DFT results

formula & space group & case & theory & remark & result \\
\hline
(0001) rhombohedral RhPt$_3$Sb$_8$ surface & R$\bar{3}$ & d$_{slab}$ = 3.7 Å & GGA-PBEsol & - & WF 4.55 eV \\
(001) monoclinic KAlS$_2$ surface & C2/c & d$_{slab}$ = 5.1 Å & HSE06 & doubtful: the cells may differ in a second way, such as a distortion that only some of them made, so their differences needn't come from the stated change & IP 5.68 eV \\
Rh3Pt & I4/mmm & (100) surface, 9.5 Å film & HISS & doubtful: it includes the strain energy of another functional's geometry & surface energy 2.64 J m⁻² \\
tetragonal V$_4$Mo$_5$ & I4/mmm & - & HSE06 & - & calculated bandgap energy 0.00 eV \\
(001) tetragonal Ga$_2$Al surface & P4/mmm & d$_{slab}$ = 12.2 Å & LDA & - & surface energy 0.65 J m⁻² \\
monoclinic ordered Sb$_2$Se$_{0.5}$Te$_{2.5}$ & Cm & - & HSE06+D3 & - & unit-cell parameter a 7.304 Å; unit-cell edge length b 4.217 Å; unit-cell edge length c 20.38 Å \\
(0001) hexagonal NbRu$_3$ surface & P6$_3$/mmc & d$_{slab}$ = 6.5 Å & GGA-PBEsol & - & surface energy 2.61 J m⁻² \\
tetragonal ScSnTe & P4/nmm & - & LDA & - & bulk modulus K 73 GPa \\